Computed values

molybdenum gallium oxide (MoGaO₄) (I4₁md, No. 109)
functional: optB88-vdW
calculated electronic band gap: 0.00 eV

Fe2Al (I4/mmm), (100) surface, 7.2 Å film
functional: r2SCAN
electronic density of states near the Fermi level (within about 0.2 eV): 0.456 states/eV per atom
spin polarization ratio near the Fermi energy: -22.63 %
largest single-site spin moment (m_max): 2.958 Bohr magnetons